Simulation summary

Compound; Symmetry; Theory; Enthalpy of formation [eV per atom]
InGa2BAs2P2; Cm; r2SCAN+D3(BJ)-ATM+SOC; -0.23
Li4Hf2ZnIn5; I4/mmm; PET-OMAD-S (machine-learned potential); -0.25
InGa2AlAs4; P3m1; r2SCAN+D3(BJ); -0.43
YAgSe2; P-421m; r2SCAN; -1.44